Computed values

amorphous InGaZnO4 (cooled at 3 K/ps), O atom (bonded to 1 In, 2 Ga and 1 Zn; 2.87 Å from the defect) at an O vacancy holding one H (charge +1; as H on metal; the missing O was bonded to 2 In and 1 Ga; nearest metals Ga at 1.8 Å, In at 2.0 Å, In at 2.4 Å, Zn at 3.2 Å and Zn at 3.3 Å)
functional: r²SCAN
remark: such values missed their lab check; a learned potential made the glass
C_Q (e²qQ/h) of ¹⁷O: -0.92 MHz
EFG asymmetry parameter η: 0.61

amorphous In-Ga-Zn-O (In:Ga:Zn = 2:2:1), O atom (bonded to 2 In, 1 Ga and 1 Zn at 1.82 to 2.37 Å), defect-free, quenched sample 2
functional: r²SCAN
remark: such values missed their lab check; a learned potential made the glass
C_Q (e²qQ/h) of ¹⁷O: 2.72 MHz
EFG asymmetry parameter η: 0.33

amorphous In-Ga-Zn-O (In:Ga:Zn = 3:1:2), O atom (bonded to 3 In and 1 Zn; 3.05 Å from the defect) at an O vacancy (charge 0; the missing O was bonded to 3 In; nearest metals In at 1.3 Å, In at 1.9 Å, In at 2.6 Å, In at 3.6 Å and Zn at 3.8 Å)
functional: LAK on r²SCAN geometries
remark: such values missed their lab check; a learned potential made the glass
C_Q (e²qQ/h) of ¹⁷O: -1.48 MHz

amorphous In-Ga-Zn-O (In:Ga:Zn = 1:3:2), O atom (bonded to 2 Ga and 1 Zn; 2.87 Å from the defect) at interstitial H (charge -1; as a hydroxyl; nearest metals Ga at 2.4 Å, Zn at 2.5 Å, Zn at 2.5 Å, Zn at 2.7 Å and Ga at 2.7 Å)
functional: LAK on r²SCAN geometries
remark: such values missed their lab check; a learned potential made the glass; metals trap two of the electrons, and in HSE06 such forms are almost never as stable as charge +1; includes a lasting rearrangement of the glass
C_Q (e²qQ/h) of ¹⁷O: 4.47 MHz